Computed values

crystal, space group, theory, remark, ΔH_mix relative to Ca2Ir2GaSi (P4mm) and Ca2Ir2GaGe (P4mm) [meV/atom]
Ca4Ir4Ga2SiGe, I4mm, LDA, doubtful: it includes the strain energy of another functional's geometry, -0.765